Computed values

Task: estimate the optB88-vdW result for Li2Ba2SbBi (P-6m2, no. 187).
Answer: lowest optical phonon at the zone centre (negative if imaginary) 62.32 cm⁻¹

Task: estimate the r2SCAN result for WSi2C3 (Imm2, no. 44) (-0.75% uniaxial strain parallel to [001]) (remark: without LO-TO splitting).
Answer: top optical phonon 789 cm⁻¹

Task: estimate the LDA result for GeSn6C (P3m1, no. 156).
Answer: density of states within about 0.2 eV of the Fermi level 0.266 states/eV per atom

Experiment gives unstrained ZnS (zincblende, F-43m) a band gap of 3.7 eV (300 K).
Q: What does r2SCAN give for 10H-zinc sulfide (P6_3mc, no. 186) (-1.5% equibiaxial strain in (11-20))?
A: The calculated smallest direct gap is 2.757 eV.

Task: estimate the PBEsol result for K2ZrClI3Br2 (Cm, no. 8) (remark: doubtful).
Answer: hole mass (harmonic mean over directions) 1.113 m_e

Q: What does r2SCAN give for intermetallic RhNiCuIn (F-43m, no. 216)?
A: The volume is 13.9 Å³ per atom.

Task: estimate the HISS+SOC result for Ba2Ag2SeTeCl2 (P4mm, no. 99).
Answer: lowest optical phonon at the zone centre (negative if imaginary) 31.75 cm⁻¹

Task: estimate the r2SCAN result for ordered Mg0.5Hg0.25Zn0.25S (P3m1, no. 156).
Answer: static permittivity 9.4

Q: What does LAK give for intermetallic NbPd2 (Immm, no. 71)?
A: The calculated band gap is 0.00 eV.

Q: What does r²SCAN+SOC give for intermetallic ZrPtGa (P6_3/mmc, no. 194) (+1.5% uniaxial strain parallel to [11-20]) (remark: doubtful)?
A: The energy relative to the unstrained cell is 2.632 meV/atom.

Q: What does LDA give for Rb2AsI5 (I4mm, no. 107)?
A: The volume is 42.2 Å³ per atom.

Task: estimate the HISS result for HgZn2SeTe2 (Imm2, no. 44) (+0.5% uniaxial strain parallel to [010]).
Answer: calculated band gap 1.43 eV

Task: estimate the HSE06 result for NaYIn2Cl6 (R3).
Answer: calculated band gap 4.69 eV

Q: What does r2SCAN give for the magnesium tantalum nitride MgTaN2 (P4/mmm, no. 123)?
A: The energy of formation is -1.27 eV per atom.

Q: What does r2SCAN give for intermetallic CoNiCuAl3 (P3m1, no. 156) (+0.8% equibiaxial strain in (11-20))?
A: The resistivity at 300 K is 8.7 μΩ cm.

Task: estimate the HSE06 result for intermetallic ZrIrCoAl (F-43m, no. 216).
Answer: density of states within about 0.2 eV of the Fermi level 0.207 states/eV per atom, spin polarisation near the Fermi level 100 %, shear modulus (Hill average) 91.46 GPa, Young's modulus (Hill average) 234.9 GPa, elastic constant C11 275.2 GPa and elastic constant C12 134.8 GPa

Q: What does PBEsol give for Ca3YPt4Cd2 (C2)?
A: The longitudinal speed of sound in a polycrystal is 3.776 km/s, the transverse speed of sound in a polycrystal is 1.878 km/s and the elastic Debye temperature is 225.4 K.

Task: estimate the PET-OMAD-S (machine-learned potential) result for Mo4N3 (Cmmm).
Answer: volume 10.6 Å³ per atom

Task: estimate the r²SCAN+D3(BJ) result for the rubidium sodium technetium oxide Rb2NaTcO4 (I-4, no. 82) (remark: doubtful).
Answer: static permittivity 7.7

Task: estimate the PET-OMat-S (machine-learned potential) result for Ga3In2As4Sb (Imm2).
Answer: elastic Debye temperature 257.0 K

Task: estimate the SevenNet-0 (machine-learned potential) result for intermetallic Ir3Ru (Imm2, no. 44).
Answer: energy of formation -0.02 eV per atom

Q: What does HSE06 give for the lutetium sulfide Lu3S4 (C2/m, no. 12)?
A: The energy of formation is -2.22 eV per atom.

Q: What does HSE06 give for yttrium scandate (YScO3) (Imma, no. 74) (at 15 GPa)?
A: The calculated smallest direct gap is 5.529 eV.

Task: estimate the HSE06 result for La2Si3 (Imm2).
Answer: volume 24.9 Å³ per atom

Task: estimate the r2SCAN result for Sr2SbSnAs (P2_1/m, no. 11).
Answer: mean electron mass 0.20 electron masses

Task: estimate the HSE06+D3(BJ) result for Ta2CTe2 (R-3m, no. 166) (remark: without LO-TO splitting).
Answer: top optical phonon 598 cm⁻¹

Task: estimate the SOGGA result for intermetallic TiPtNi2 (P4/mmm, no. 123).
Answer: density of states within about 0.2 eV of the Fermi level 0.300 states/eV per atom, mean Fermi velocity 2.524 10⁵ m/s, shear modulus (Hill average) 125.3 GPa, Young's modulus (Hill average) 319.9 GPa, elastic constant C11 366.4 GPa and elastic constant C12 180.0 GPa

Task: estimate the PBEsol result for LaY3Se8 (Cm).
Answer: mean electron mass 0.37 electron masses

Task: estimate the PET-MAD-S 1.6 (machine-learned potential) result for ordered Cs0.5Rb0.5AgSe (P4mm, no. 99).
Answer: volume 29.7 Å³ per atom

Q: What does r2SCAN give for the vanadium iron aluminum silicide VFe4AlSi2 (R-3m, no. 166)?
A: The calculated smallest direct gap is 0.738 eV.

Task: estimate the LDA result for Rb2PdOSe (Imm2, no. 44).
Answer: energy of formation -1.03 eV per atom

Q: What does r2SCAN give for the titanium niobium nitride TiNb2N3 (P6_3/mmc, no. 194)?
A: The volume is 10.3 Å³ per atom.